In6Sb3Te2Se (C2/m) was studied in PBEsol, where its volume per atom equals 27.4 Å³ per atom.

Sc4PdNi2Cu (R-3m) (+0.5% biaxial strain in the (10-10) plane) was studied in r2SCAN, where its DOS within ~0.2 eV of EF equals 0.621 states/eV per atom, its energy difference ΔE with respect to the unstrained lattice equals 0.493 meV/atom and its average of the two in-plane principal stresses (tension taken as positive) equals 0.896 GPa.

Within HSE06, Ni2PdO4 (Cmmm) (remark: not the ground state) is found to have a polycrystalline transverse sound velocity of 3.394 km/s and a Debye temperature ΘD from the average sound velocity of 510.6 K.

Within r2SCAN, LaIrCuZn (R3m) is found to have a volume per atom of 19.9 Å³ per atom.

Be2Cl3I (Cm) was studied in HSE06+D3, where its volume per atom equals 28.1 Å³ per atom.

Within PBEsol, TaRhNiLi (I-4m2) is found to have a stiffness matrix element C13 of 178.6 GPa, a stiffness matrix element C33 of 242.4 GPa, a stiffness matrix element C44 of 90.37 GPa, a Poisson's ratio (Voigt–Reuss–Hill average) of 0.366, a polycrystalline longitudinal sound velocity of 4.811 km/s and a polycrystalline transverse sound velocity of 2.208 km/s.

Nb2WMo3 (Cmm2) was studied in PBEsol, where its ρ(300 K) equals 7.4 micro-ohm cm.

Experimentally, CuGaSe2 (I-42d) has a formation enthalpy of -316.6 kJ/mol, or -0.8203 eV/atom. Within PET-OMat-S (machine-learned potential), chalcopyrite CuGaSe2 (I-42d) is found to have a formation enthalpy of -0.47 eV/atom.